- Mo2SSe3, sheet, +4% uniaxial strain along a shortest lattice vector: RPBE (remark: doubtful) EA 4.00 eV
- SnSe, sheet, -0.75% in-plane biaxial strain: HSE06@PBE EA 3.26 eV
- MnF2, sheet: r2SCAN EA 3.05 eV
- ordered MoS1.5Se0.5, sheet, uniaxial strain of +1.5% parallel to the shortest primitive vector: PBE (remark: doubtful) EA 4.03 eV
- MoO2Br2, sheet: rSCAN EA 5.78 eV
- HfO2, sheet, +1.2% in-plane biaxial strain: HSEsol EA 2.51 eV
- BiCl3, sheet, +1.2% in-plane biaxial strain: PBE EA 4.05 eV
- BiScSTe2, sheet, +2% in-plane biaxial strain: PBE (remark: doubtful) EA 5.17 eV
- Sc2SeTe2, sheet, +3% uniaxial strain in its plane, at right angles to a shortest lattice vector, other dimensions held: r2SCAN EA 4.66 eV
- WMoS4, sheet: PBEsol EA 4.03 eV
- ZrTiSn2S8, sheet, +3% in-plane biaxial strain: r2SCAN EA 5.88 eV
- GaAlO3, sheet: HSEsol (remark: doubtful) EA 6.72 eV
- SnS, sheet, with the lattice vectors of PbS: PBEsol EA 3.38 eV
- Pt3SeS5, sheet, +1.5% in-plane biaxial strain: HSE06@PBE (remark: doubtful) EA 4.52 eV
- InI, sheet: HSE06@PBE EA 2.48 eV
- SnSSe, sheet, with the lattice vectors of PtSSe: r2SCAN (remark: doubtful) EA 5.14 eV
- PbZnSe2, sheet, +4.5% biaxial strain in its plane: PBE (remark: doubtful) EA 5.74 eV
- ZrSnSe4, sheet, +1.5% biaxial strain in its plane: HSE06 EA 6.30 eV
- InSe, sheet: PBE EA 3.79 eV
- SnGeSeTe, sheet, ε = +3% along the shortest lattice translation, zero transverse strain: HSE06@PBE (remark: doubtful) EA 3.90 eV
- ScSbTe3, sheet: PBE (remark: doubtful) EA 3.54 eV
- VSe2, sheet, +1% in-plane biaxial strain: HSE06 EA 5.42 eV
- ordered W0.5Mo0.5O3, sheet, uniaxial strain of -1.2% parallel to the shortest primitive vector: r2SCAN (remark: doubtful) EA 6.91 eV
- In2GaBi3S9, sheet: r2SCAN (remark: doubtful) EA 4.76 eV
- Ga2SbPSe6, sheet: r2SCAN (remark: doubtful) EA 4.45 eV
- MoSeTe, sheet: r2SCAN (remark: doubtful) EA 4.41 eV
- PbI2, sheet: HSE06 EA 3.55 eV
- Sb2S3, sheet: HSE06@PBE EA 4.18 eV
- BiAsSe2Te, sheet: PBEsol (remark: doubtful) EA 4.64 eV
- MgBr2, sheet: LDA EA 3.14 eV
- GaSb3SeTe5, sheet: HSEsol (remark: doubtful) EA 4.61 eV
- PbSe, sheet: HSE03 EA 3.03 eV